Computed values

At the BEEF-vdW level, titanium at the nickel position (Ti_Ni) in NiBa₃O₄ (#167) (1-in-4 replacement) shows a net spin moment of the cell of 6 μB.

At the r2SCAN+rVV10 level, the AuMn₄C₂As (112̄0) surface (#187) (5.9 Å thick film) shows a density of states within about 0.2 eV of the Fermi level of 0.483 states/eV per atom, a spin polarisation near the Fermi level of -11.57 % and a largest spin moment on one atom of 3.488 μB.